First-principles data

## AlMe3 adsorbed on Ge(100)-(2×1), with one OH and one H on each dimer, and every OH on the same side of the row, coverage 0.78 per nm², intact
RPBE-D3//r2SCAN+rVV10 results
remark: not checked against measurements; at best metastable, as a reacted form is lower in r2SCAN+rVV10
ΔE_ads relative to ½ Al2(CH3)6(g): -0.83 eV

## AlMe3 adsorbed on AlN(10-10), with one NH2 on each top Al and one H on each top N, coverage 1.08 per nm², intact
r2SCAN+rVV10 results
remark: not checked against measurements
ΔE_ads relative to ½ Al2(CH3)6(g): -0.91 eV

## AlCl₃ on Si(111) terminated by one H atom per surface Si atom, coverage 0.87 per nm², intact
HSE06-D3//r2SCAN+rVV10 results
remark: not checked against measurements
adsorption energy E_ads, with ½ E(Al₂Cl₆) as the adsorbate reference: -0.11 eV

## AlCl₃ adsorbed on fluorinated β-Ga₂O₃(010) with 2.9 terminal and 8.7 bridging F per nm², coverage 0.73 per nm², intact
rev-vdW-DF2//r2SCAN+rVV10 results
remark: not checked against measurements; the surface is metastable, as it has a lower form
adsorption energy E_ads, with ½ E(Al₂Cl₆) as the adsorbate reference: -1.53 eV

## clean GaN(10-10) surface, reaction AlCH3(g) → AlCH3* (adsorption of a growth species), 1.32 nm² cell
ωB97M-V//r2SCAN+rVV10 results
remark: not checked against measurements
adsorption energy (negative values indicate binding): -3.12 eV

## atomic N on the Si-terminated NiSi2(111) surface, 2.0 N atoms/nm², most stable site
RPBE on rescaled rev-vdW-DF2 geometries results
remark: the same calculation in rev-vdW-DF2 missed its lab check on pure metals
nitrogen adsorption energy ΔE_ads referenced to NH₃(g) − 3/2 H₂(g) (negative values are exothermic): 1.78 eV

## AlCl₃ on a single free h-BN sheet, coverage 0.74 per nm², intact
ωB97M-V//r2SCAN+rVV10 results
remark: not checked against measurements
adsorption energy E_ads, with ½ E(Al₂Cl₆) as the adsorbate reference: -0.22 eV

## P adsorbed on Al(111), 2.0 P atoms/nm², most stable site
BEEF-vdW on rescaled rev-vdW-DF2 geometries results
remark: the same calculation in rev-vdW-DF2 missed its lab check on pure metals
phosphorus adsorption energy ΔE_ads referenced to PH₃(g) − 3/2 H₂(g) (negative values are exothermic): -0.97 eV

## AlMe3 adsorbed on amorphous SiO2 with 4.1 F per nm², coverage 0.69 per nm², intact
RPBE-D3//r2SCAN+rVV10 results
remark: not checked against measurements; one small patch, and a learned potential made the glass; the surface is metastable, as it has a lower form; at best metastable, as a reacted form is lower in r2SCAN+rVV10
ΔE_ads relative to ½ Al2(CH3)6(g): -0.02 eV

## one Ne atom on free-standing monolayer 1H-MoS2 with O in place of one S of the upper face
HSE06-D3(BJ) on r2SCAN+rVV10 geometries results
remark: r2SCAN+rVV10 missed its lab check on the few such cases measured
adsorption energy (in its physisorption well on the upper side, negative if bound): -0.053 eV

## atomic H on the stepped Mo(321) surface, 1.8 H atoms/nm², most stable site
RPBE on rescaled rev-vdW-DF2 geometries results
remark: the same calculation in rev-vdW-DF2 missed its lab check on pure metals
adsorption energy per H atom with respect to H₂ gas (negative when exothermic): -0.66 eV

## single NH₃ molecule on freestanding graphene with a pore formed by removing one six-carbon ring and substituting N for the 6 edge atoms
rev-vdW-DF2 on r2SCAN+rVV10 geometries results
remark: r2SCAN+rVV10 missed its lab check on the few such cases measured
energy of the physisorbed state relative to the separated adsorbate and surface: -0.370 eV